## LiBiO3 (lithium bismuthate) (space group R-3c)
WC results
average volume per atom: 12.3 Å^3/atom

## MoTaV2C4 (space group C2/m)
PET-OMAD-S (machine-learned potential) results
average volume per atom: 9.7 Å^3/atom

## BaPd2PSb (space group Cm)
PBEsol results
average volume per atom: 22.6 Å^3/atom

## GaInAsSb (space group R3m)
PET-OMat-S (machine-learned potential) results
average volume per atom: 30.2 Å^3/atom

## ordered BiSbSe1.5Te1.5 (space group Pm)
PBE+D3(BJ) results
average volume per atom: 29.6 Å^3/atom

## CuSb4AlTe8 (space group C2/m)
rev-vdW-DF2 results
average volume per atom: 29.5 Å^3/atom

## Al4P3As (space group Amm2)
GFN1-xTB (tight binding) results
average volume per atom: 21.4 Å^3/atom

## rock-salt tin monophosphide
r2SCAN results
average volume per atom: 21.4 Å^3/atom

## ordered In0.5Al0.5P0.75As0.25 (space group Cm)
PBE results
average volume per atom: 24.2 Å^3/atom

## CdHg2Te3 (space group Imm2)
PBEsol results
average volume per atom: 34.5 Å^3/atom

## SnHfO4 (space group I41/amd)
MACE-MPA-0+D3(BJ) (machine-learned potential) results
average volume per atom: 13.2 Å^3/atom

## ordered Sr0.5Ca0.5S0.5Te0.5 (space group R3m)
PET-OMAD-S (machine-learned potential) results
average volume per atom: 28.7 Å^3/atom